Calculated properties

gas-phase dissociative electron attachment e⁻ + SnMeEt → SnMe + C2H5⁻ | ωB97M-V//ωB97X-D3(BJ) (remark: not checked against measurements) | reaction threshold energy from thermochemistry at 0 K 2.40 eV
amorphous HfO2 with 6.7 OH/nm², reaction C2H5O* + H2O → EtOH + OH* at a full inhibitor layer of ethanol (bound by EtOH + OH* → C2H5O* + H2O; 5.9 per nm²), in-plane cell area 1.19 nm², pressure of the gas 10 Pa | transition-state theory on ωB97M-V//r2SCAN+rVV10 (remark: r2SCAN+rVV10 missed its lab check on layers' densities and losses; one patch of a glass that a learned potential made; the reference surface relaxed to a lower form) | log10(r_net / s⁻¹) per site at 150 °C, competing reactions neglected 3.1 | log10(r_net / s⁻¹) per site at 250 °C, competing reactions neglected 3.8 | log10(r_net / s⁻¹) per site at 350 °C, competing reactions neglected 3.5 | log10(r_net / s⁻¹) per site at 450 °C, competing reactions neglected 3.2
TiN (100), bare, reaction aniline → C6H6N* + H* (by C-H scission, on the surface's metal atoms), in-plane cell area 1.16 nm², pressure of the gas 10 Pa | transition-state theory on r2SCAN+rVV10 (remark: this method missed its lab check on sticking probabilities) | Arrhenius activation energy referenced to the adsorbed state at 250 °C 1.33 eV | log₁₀ of the Arrhenius prefactor for the surface reaction starting from the adsorbed state, in s⁻¹, at 250 °C 12.7 | decadic logarithm of the rate coefficient in s⁻¹ for reaction out of the adsorbed state at 250 °C -0.1 | log10 of the backward rate constant (s⁻¹) at 250 °C 6.6 | log10 of the reactive uptake coefficient at 250 °C -5.8
N adsorbed on Ru(0001), 3 N adatoms per cell (5.2 nm⁻²), the most weakly bound one in its preferred site while the rest remain adsorbed | rev-vdW-DF2 | height h of N above the top atoms of the bare surface 1.13 Å | minimum N–Ru interatomic distance 1.92 Å | distance d_N–N to the nearest neighbouring N of the overlayer 4.69 Å | Bader charge of the nitrogen atom -0.80 e